BLYP run on Li6AsSb [P-6m2] finished: computed band gap = 0.66 eV
r²SCAN+rVV10 run on AgHfGe₂ [P4/nmm], (1 0 1)-oriented surface, t_film = 3.6 Å finished: computed band gap = 0.00 eV
HSEsol run on Pt₂Fe [I4/mmm], (1 0 1)-oriented surface, t_film = 13.2 Å finished: computed band gap = 0.00 eV
PBEsol+DMFT run on Co₅Fe₂Ti [I4/mmm], (1 0 0)-oriented surface, t_film = 3.9 Å finished: computed band gap = 0.00 eV
HSE06 run on TiCu₂Li₂S₄ [I4̄2m], (0 0 1)-oriented surface, t_film = 5.6 Å finished: computed band gap = 2.79 eV
HSE06 run on W₂Ti [I4/mmm], (1 1 0)-oriented surface, t_film = 11.1 Å finished: computed band gap = 0.00 eV
r²SCAN+D3(BJ)-ATM+SOC run on InPt₂Ce₂ [P4/mbm] finished: computed band gap = 0.00 eV
HSE06 run on RuLaAsO [P4/nmm], (1 0 0)-oriented surface, t_film = 4.1 Å finished: computed band gap = 0.51 eV
HSE06 run on Pd₃Co [I4/mmm], (1 0 0)-oriented surface, t_film = 5.7 Å finished: computed band gap = 0.00 eV
HSE03 run on Pt₃Co, film with its surfaces parallel to the (111) planes, around 11 angstroms thick, outermost cobalt swapped out for iron finished: computed band gap = 0.00 eV
r²SCAN run on TaOsSb [F-43m], (110) surface, 6.5 Å film finished: computed band gap = 0.00 eV
HSE06 run on cubic Ca2Sn [Fm-3m] finished: computed band gap = 1.05 eV; vs measured: Ca2Sn (Pnma): band gap 0.9 eV (298 K, from conductivity slope or optical absorption edge, not stated which)